Calculated properties

211 MAX phase Nb2AlC, Mg-for-Al substitution, 12.5% Mg by r²SCAN → a-axis lattice constant 3.106 Å, c-axis length 14.06 Å, average distance from the dopant site to its 12 nearest neighbors 3.018 Å, relative change in mean atomic volume 0.998 %
ReI3 (space group #11), Cl-for-I substitution (site 3 of 6), 1 in 18 by r2SCAN+rVV10 → a-axis lattice constant 8.737 Å, b lattice parameter 11.29 Å, c-axis length 9.254 Å, average distance from the dopant site to its nearest neighbor 2.277 Å, relative change in mean atomic volume -1.946 %